compound & symmetry & system & functional & remark & result & measured \\
\hline
ordered CdS$_{0.75}$Te$_{0.25}$ & Cm & - & BLYP & doubtful: it includes the strain energy of another functional's geometry & E$_{form}$ -0.62 eV atom⁻¹ & - \\
Ti$_2$As(0 0 1) & Pnma & slab thickness = 12.2 Å & DFT (PBEsol) & - & DOS near E$_F$ (about ±0.2 eV) 1.001 states/eV per atom & - \\
orthorhombic SnCd$_2$O$_4$ & - & neutral O vacancy (V$_{\mathrm{O}}$) (5-fold site), supercell size: 28 atoms, reference: pure elements & DFT (PBEsol) & - & E$_{form}$ 3.37 eV & - \\
Hf3Ti3AlIn & Pmm2 & - & PET-OMAD-S (machine-learned potential) & - & average volume per atom 18.8 Å³ per atom & - \\
WNbTa$_6$C$_4$N$_4$ & Fmm2 & - & N12 & doubtful: it includes the strain energy of another functional's geometry & E$_{form}$ -0.65 eV atom⁻¹ & - \\
Pt$_5$Se$_4$ & P2$_1$/c & - & DFT (PBEsol) & - & E$_{form}$ -0.32 eV atom⁻¹ & formation enthalpy = -265.4 kJ/mol (298 K) \\
Ga$_5$InSr$_5$ & P$\bar{6}$m2 & Ca substitutional on Sr (Ca$_{\mathrm{Sr}}$) (5-fold site), on 1 of 15 sublattice sites & r2SCAN+D3(BJ)+SOC & - & ΔE$_{sub}$ -0.10 eV & - \\
ZnMg$_{14}$Si & P$\bar{6}$m2 & - & r2SCAN meta-GGA & - & DOS near E$_F$ (about ±0.4 eV) 0.375 states/eV per atom & - \\
KF & Pm-3m & (110) surface, 6.7 Å film & HSE06 hybrid DFT & - & VBM depth below vacuum 6.81 eV & KF (Fm-3m): ionisation energy = 10.44 eV (photoelectric threshold) \\
ZnBa$_2$(1 1 0) & I4/mmm & slab thickness = 5.7 Å & r2SCAN+SOC & - & workfunction 2.39 eV & - \\
Al$_3$InN$_3$P & Pm & neutral P on the N site (P$_{\mathrm{N}}$) (site 3 of 3), calculated in a cell of 32 atoms & HSE06 hybrid DFT & - & theoretical maximum bandgap in the neighbourhood of the Fermi energy 1.118 eV; theoretical occupied-unoccupied gap 1.118 eV & - \\
AsNbO$_4$ & P$\bar{1}$ & - & DSH & - & theoretical maximum bandgap in the neighbourhood of the Fermi energy 4.558 eV; theoretical occupied-unoccupied gap 4.558 eV & - \\
Zn$_4$Ge$_4$SiAs$_7$ & C2 & widely separated impurity pair & r2SCAN meta-GGA & - & defect–defect interaction energy (negative if attractive) -0.012 eV & - \\
CdCu$_2$SiSe$_3$Te(0 1 0) & Cm & slab thickness = 4.1 Å & HSEsol & - & theoretical minimum direct band gap 2.456 eV & - \\
4H-SnS$_2$ & P6$_3$mc & Hf substitutional on Sn (Hf$_{\mathrm{Sn}}$), on 1 of 8 sublattice sites & r2SCAN+rVV10 & - & cell parameter a 3.661 Å; lattice parameter c 11.95 Å; mean dopant–neighbour distance over the 6 closest atoms 2.565 Å; volume change per atom 0.040 % & - \\
Cu$_6$Ba$_3$Si$_2$Ge & C2/m & - & r2SCAN meta-GGA & - & DOS near E$_F$ (about ±0.4 eV) 0.390 states/eV per atom; formation energy referenced to the R$\bar{3}$m phases of BaCu$_2$Si and BaCu$_2$Ge 0.649 meV/atom & - \\
AsSeCl & P3m1 & nanosheet, layer count 2 & mTASK & doubtful & EA 3.31 eV & - \\
AlZn$_3$Pt$_4$Sr$_2$ & P$\bar{4}$m2 & Cu substitutional on Pt (Cu$_{\mathrm{Pt}}$) (site 2 of 3), 25% Cu substitution & DFT-LDA & - & DOS near E$_F$ (about ±0.4 eV) 0.410 states/eV per atom & - \\
Al$_5$NiCo$_2$ & I4mm & - & HSE12 & - & theoretical E$_g$ 0.00 eV & - \\
Na2CaZn2O4 & C2/m & Au substituting for Zn, 1 in 6 & PBEsol+D3(BJ) & - & cell spin magnetic moment 1 μ_B; max. atomic spin moment m$_s$ 0.250 μ_B & - \\
SrSbS$_2$I(0 1 0) & P2$_1$/m & slab thickness = 13.1 Å & SevenNet-0 (machine-learned potential) & - & E$_{surf}$ 0.18 J/m² & - \\
Cu2AlTeSe2 & Cmc21 & (100) surface, 17.7 Å film & vdW-DF2 & - & theoretical E$_g$ 0.00 eV & - \\
Zn$_2$PdAg$_3$Si$_4$ & C2 & - & r2SCAN meta-GGA & - & E$_{form}$ 0.13 eV atom⁻¹ & - \\
Cu$_7$Cr & Fm$\bar{3}$m & Mn substitutional on Cr (Mn$_{\mathrm{Cr}}$), on 1 of 4 sublattice sites & DFT (PBEsol) & - & ΔE$_{sub}$ -0.48 eV & - \\
GaV$_4$C$_2$ & Cmcm & In substitutional on Ga (In$_{\mathrm{Ga}}$), on 1 of 6 sublattice sites & optPBE-vdW & doubtful: it includes the strain energy of another functional's geometry & ΔE$_{sub}$ 1.57 eV & - \\
Zr2TiIn & P4/mmm & Ta substituting for Zr, 1 in 16 & PET-MAD-S 1.6 (machine-learned potential) & - & ΔE$_{sub}$ 0.51 eV & - \\
Ge$_5$C$_3$ & I$\bar{4}$2m & - & r2SCAN meta-GGA & - & mass density 5.808 g/cm³; mean NN distance 2.056 Å; cell parameter a 4.866 Å; lattice parameter c 9.639 Å; average distance between Ge and its 3 nearest neighbours 2.094 Å & - \\
Al2B2PAs3 & P1 & - & r2SCAN meta-GGA & - & cell parameter a 3.630 Å; length of lattice vector b 6.430 Å; lattice parameter c 6.925 Å; mass density 3.929 g/cm³; mean NN distance 2.163 Å; average distance between As and its 4 nearest neighbours 2.274 Å & - \\
SnPb$_2$S$_2$Te(10$\bar{1}$0) & P$\bar{3}$m1 & slab thickness = 3.7 Å & HSE06 hybrid DFT & doubtful: the cell's symmetry or starting geometry may have kept it from a lower structure & theoretical E$_g$ 0.67 eV & - \\
B6P2AsSb3 & P3m1 & neutral B-on-Sb antisite (site 2 of 3), 48-atom cell & r2SCAN meta-GGA & - & mean radial displacement of the defect's first coordination shell (positive outward) -0.361 Å; maximum atomic displacement in the host lattice 0.365 Å & - \\
In$_2$Au$_2$Mg$_3$Ge$_2$ & Cm & - & MACE-MPA-0 (machine-learned potential) & - & E$_{form}$ -0.22 eV atom⁻¹ & - \\
TiHf$_2$Te$_6$ & R$\bar{3}$ & - & HSE06+D3(BJ) & - & theoretical E$_g$ 0.00 eV & - \\